First-principles data

Q: What does harmonic transition-state theory on r²SCAN+rVV10//rev-vdW-DF2 give for the reaction TiHF<sub>3</sub>* + H* → TiF<sub>3</sub>* + H<sub>2</sub>* on Al-terminated γ-TiAl(110) (remark: the same calculation in rev-vdW-DF2 missed its lab check on barriers; the energy of spin polarization is rev-vdW-DF2's; the saddle is only one stage's, and another may be higher; DFT didn't follow the whole path; the slab's lower magnetic state isn't used)?
A: The log10 of the backward rate constant in site⁻¹ s⁻¹ at 300 °C and unit coverages is 9.4.

Q: What does HSE06 (partly with r²SCAN force constants) + T-matrix and Boltzmann transport give for aluminum-site copper in alpha-Al<sub>2</sub>O<sub>3</sub> (R-3c, No. 167) (charge -2, Cu relaxed off the site, no free-carrier scattering, averaged over directions) (remark: the same calculation in r2SCAN missed its lab check on dopants that give free carriers; the defect's scattering is probably a little low; may not be converged in the phonon mesh)?
A: The concentration of defects at which the phonon thermal conductivity at 300 K falls by 10% is 2.4e+19 per cm³ and the concentration of defects at which the phonon thermal conductivity at 300 K falls by 50% is 3.8e+20 per cm³.

Task: estimate the vdW-DF2 result for hexafluoroacetylacetone (enol) adsorbed on W(110), with half a layer of O in threefold hollows (2×1) (coverage 0.88 per nm², intact) (remark: not checked against measurements).
Answer: E<sub>ads</sub> (negative for stable adsorption) -0.55 eV

Task: estimate the RPBE ΔSCF on r²SCAN+rVV10 geometries result for an I atom (bonded to 3 Rh of the surface; one of 3 alike) of reacted SiI4 (split into ISi (on Rh) and 3 × I (on Rh)) on bare Rh(111) surface (coverage 1.01 per nm²) (remark: its lab check passed, but had no case like this; other products may be lower).
Answer: I 3d5/2 core-electron binding energy (CEBE) from E<sub>F</sub> on a scale anchored to one measured line 619.75 eV

Task: estimate the r²SCAN + T-matrix and Boltzmann transport result for magnesium-site cobalt in MgO (Fm-3m, No. 225) (neutral, 3 unpaired electrons, 1e20 defects/cm³) (remark: this method missed its lab check; leaves out scattering by the defect's spin or reorientation).
Answer: average inverse relaxation time for phonon-defect scattering at 2 THz (mass term only) 0.22 ns⁻¹, average inverse relaxation time for phonon-defect scattering at 3 THz (mass term only) 1.5 ns⁻¹, average inverse relaxation time for phonon-defect scattering at 4 THz (mass term only) 8.0 ns⁻¹, average inverse relaxation time for phonon-defect scattering at 6 THz (mass term only) 150 ns⁻¹, average inverse relaxation time for phonon-defect scattering at 8 THz (mass term only) 41 ns⁻¹ and average inverse relaxation time for phonon-defect scattering at 12 THz (mass term only) 18 ns⁻¹

Q: What does ωB97M-V//ωB97X-D3(BJ) give for the gas-phase reaction Rh(acac)(COD) + Si<sub>2</sub>H<sub>6</sub> → Rh(SiH<sub>3</sub>)<sub>2</sub>(acac)(COD) (acac: acetylacetonate, cod: 1,5-cyclooctadiene) (remark: this method missed its lab check on activation energies)?
A: The enthalpy of activation at 298 K (singlet pathway, from separated reactants) is 42.2 kJ/mol.

Q: What does r²SCAN+rVV10 give for the reaction Si-O + H2S → Si-SH + H-O of one molecule with one Si-O bond in amorphous phase of SiO<sub>2</sub> (at one 1.64 Å bond picked for a low product, with the attacked Si bonded to 4 O, and the leaving O to 2 Si at an angle of 128° to the bond) (remark: a learned potential made the glass)?
A: The ZPE correction to the energy of the unreacted molecule next to the bond (relative to the free gas and bare glass) is 0.07 eV, the ΔZPE‡ relative to the separated gas molecule and glass host is -0.01 eV and the zero-point energy correction to the reaction energy (relative to the free gas and the empty glass) is 0.15 eV.

Task: estimate the B2GP-PLYP-D3(BJ)//ωB97X-D3(BJ) result for the gas-phase dissociative ionization e⁻ + Ge(GeH3)Cl3 → Ge(GeH3)Cl2⁺ + Cl + 2 e⁻ (remark: not checked against measurements).
Answer: thermodynamic threshold (T = 0 K) 11.28 eV